Computed values

AgZnGa [#107] by optB86b-vdW (remark: doubtful: it includes the strain energy of another functional's geometry) => formation energy from the elements 0.0 eV atom⁻¹
HCoOCl [P63mc] by HSE => lattice parameter a 3.374 Å, c-axis length 10.53 Å, calculated density 3.564 g/cc, mean nearest-neighbor separation 1.633 Å, separation of the closest pair of atoms 0.965 Å
Ta₂Nb₄C₃ [#8], neutral Nb vacancy (V_Nb) (site 3 of 4), 27-atom host supercell, chemical potentials taken from the elemental phases by GGA-PBEsol => E_form 5.1 eV
Mg₂AuGa₂ [#12], Ag-on-Mg substitution (Ag_Mg) (9-fold site), 1 out of 12 by HSE => D(E) averaged from about 0.4 eV below to about 0.4 eV above EF 0.259 states/eV per atom
Ti3N [R-3c], neutral Ti vacancy, 32-atom cell by r²SCAN => average outward relaxation of the first-neighbor shell around the defect -0.005 Å, largest host-atom relaxation distance 0.125 Å
zeta′-Au₅Sn, Lu-on-Au substitution (Lu_Au) (next to 10 Au and 2 Sn), 1 out of 20 by N12 (remark: doubtful: it includes the strain energy of another functional's geometry) => substitution energy E_sub -1.8 eV
Y3Pt12Ga [P4/mmm], neutral Pt interstitial, 32-atom cell, from the pure elements by GGA-PBEsol => E_form 4.0 eV
ThRhSb [F-43m], Se substituting for Sb, 1 in 8 by HSE (remark: doubtful: it includes the strain energy of another functional's geometry) => substitution energy E_sub 0.6 eV